Zn2Ba3As4 (C2/m) / PBE / ΔEf -0.88 eV/atom
Al2Pt2Y (P4/nmm) / PBE / crystal density 9.57 g/cm^3 / formation energy ΔEcp relative to the most competing phases -7 meV/atom / atomization energy per atom 5.54 eV/atom / DOS(EF) 0.65 per eV per atom
RbSiON (Pca21) / r²SCAN / shear modulus 44 GPa / Young's modulus 111 GPa
Rb6Te2O9 (C2/c) / r²SCAN / volume 20.8 Å3/atom